r²SCAN+rVV10 run on SbAsTe2Se [R3m] finished: enthalpy of formation = -0.11 eV per atom
r2SCAN run on Ca6HfO8 [Fm-3m] finished: lattice thermal conductivity along the a axis at 300 K from the Boltzmann transport equation with r2SCAN = 7.53 W/m·K, b-axis κl at T = 300 K obtained by solving the BTE with the r²SCAN functional = 7.53 W/m·K, lattice thermal conductivity along [001] at 300 K obtained by solving the BTE with r2SCAN force constants = 7.53 W/m·K, cutoff MFP giving half of the total lattice thermal conductivity at 300 K by the BTE with the r2SCAN meta-GGA = 52.8 nm, isotopically pure average lattice thermal conductivity at 300 K (r2SCAN, BTE) = 7.59 W/m·K, relative weight of four-phonon processes in the scattering of heat-conducting phonons at 300 K (r2SCAN Boltzmann transport) = 4.2 %
r2SCAN run on PbP [Fm-3m] finished: shear modulus G = 36 GPa, modulus of elasticity = 92 GPa
r2SCAN run on La2YMg2 [R-3m], spin-orbit: if heavy finished: ω_log (r2SCAN, with any SOC correction) = 9.5 meV, r2SCAN London penetration depth λL in the clean limit, including any SOC correction = 81 nm, clean-limit coherence length (r2SCAN, with any SOC correction) = 391 nm, λep⟨(ħω)²⟩ in r²SCAN, including any correction for spin–orbit coupling = 78 meV²
r2SCAN run on ZnSiF6 [R-3] finished: mean atomic volume = 11.0 A^3/atom
r²SCAN+U run on Rh2WO6 [P-31m] finished: density = 8.59 g cm⁻³, energy above the convex hull of competing phases = 59 meV per atom
perturbation theory (r²SCAN) run on Zn3Sb2Se6 [I-43m], temperature: 900, bands: hse06, carriers: electrons, doping: 19 finished: electronic contribution to the dielectric constant as entered in AMSET = 6.3
MS2 run on Ca3LaSn4 [Pmm2] finished: calculated energy band gap = 0.00 eV